DFT results

Within B2GP-PLYP-D3(BJ)//ωB97X-D3(BJ), the gas-phase dissociation RuBr2(CO)3 → RuBr(CO)3 + Br (remark: not checked against measurements) is found to have a bond dissociation energy at 0 K of 2.62 eV.